Calculated properties

At the GAM level, neutral antisite Y on the In sublattice (Y_In) in Ag1 Au1 In3 Pd1 Y3 (space group P3, no. 143) (relative to the pure elements, supercell of 27 atoms) (remark: doubtful: it includes the strain energy of another functional's geometry) shows an E_form of 1.23 eV.

At the PET-OMAD-S (machine-learned potential) level, a neutral Te monovacancy (V_Te) (site 1 of 2) in Cd5 S2 Te3 (space group Imm2, no. 44) (relative to the pure elements, supercell of 30 atoms) shows an E_form of 2.19 eV.

According to SevenNet-0 (machine-learned potential), a neutral Ti-on-Hf antisite in HfTiMo2N2 (space group Pm) (24-atom cell, from the pure elements) has an E_form of -0.22 eV.

According to r2SCAN+D3(BJ), a neutral Te vacancy (site 4 of 6) in HfZrPtTe6 (space group P3m1) (36-atom cell, from the pure elements) has an E_form of 1.86 eV.

At the r²SCAN level, a neutral Pt monovacancy (V_Pt) in Ir1 Pt1 Si1 (space group F-43m, no. 216) (relative to the pure elements, supercell of 48 atoms) (remark: doubtful) shows an E_form of 2.75 eV.

At the SevenNet-0 (machine-learned potential) level, neutral antisite As on the Bi sublattice (As_Bi) in As1 Bi1 Pd5 (space group P4/mmm, no. 123) (relative to the pure elements, supercell of 28 atoms) shows an E_form of 0.22 eV.

According to LDA, neutral interstitial Mn (Mn_i) in Mn1 Si2 Zr6 (space group P31m, no. 157) (relative to the pure elements, supercell of 27 atoms) (remark: doubtful: it includes the strain energy of another functional's geometry) has an E_form of 1.36 eV.

According to WC, a neutral interstitial N atom (N_i) in Rh3 Si1 Zr2 (space group R-3m, no. 166) (relative to the pure elements, supercell of 24 atoms) (remark: doubtful: it includes the strain energy of another functional's geometry) has an E_form of -0.56 eV.

According to LDA, neutral antisite Y on the Tl sublattice (Y_Tl) (site 1 of 2) in Ac1 Se4 Tl2 Y1 (space group P2/m, no. 10) (relative to the pure elements, supercell of 32 atoms) has an E_form of -1.54 eV.

According to HSE06, neutral interstitial Ir (Ir_i) in Au1 Ir2 Ti2 (space group P4/mbm, no. 127) (relative to the pure elements, supercell of 30 atoms) (remark: doubtful: it includes the strain energy of another functional's geometry) has an E_form of 2.81 eV.

According to r2SCAN+rVV10, a neutral Te vacancy (site 2 of 4) in MoVTe4 (space group P-3m1) (36-atom cell, from the pure elements) has an E_form of 0.42 eV.

According to LDA, a neutral interstitial Cu atom (Cu_i) in lanthanum(III) phosphate (space group P6222, no. 180) (relative to the pure elements, supercell of 36 atoms) (remark: doubtful: it includes the strain energy of another functional's geometry) has an E_form of 3.56 eV.

According to r²SCAN, a neutral Pt monovacancy (V_Pt) (site 2 of 3) in Ga3 La2 Pt4 Sc1 (space group P-4m2, no. 115) (relative to the pure elements, supercell of 30 atoms) has an E_form of 1.93 eV.

According to mBEEF, a neutral Y vacancy in Y3PdZn3Ge2 (space group P31m) (54-atom cell, from the pure elements) (remark: doubtful: it includes the strain energy of another functional's geometry) has an E_form of 3.62 eV.

At the r²SCAN level, neutral antisite Se on the Te sublattice (Se_Te) (site 2 of 3) in Hg1 Se3 Te3 Zn5 (space group Cm, no. 8) (relative to the pure elements, supercell of 36 atoms) shows an E_form of -0.49 eV.

At the GGA-PBEsol level, a neutral W-on-Mo antisite in Zr2WMo3 (space group R-3m) (24-atom cell, from the pure elements) shows an E_form of 0.00 eV.